With r2SCAN, we obtain for a neutral phosphorus vacancy (V_P) (site 3 of 5) in AlIn5NP5 (Cm) (24-atom cell) an average outward displacement of the defect's nearest neighbors of -0.134 Å and a largest displacement of a host atom of 0.275 Å.
With r2SCAN, we obtain for neutral platinum on the gold site (Pt_Au) in AuPt (P4/nmm) (36-atom cell) an average outward displacement of the defect's nearest neighbors of -0.015 Å and a largest displacement of a host atom of 0.029 Å.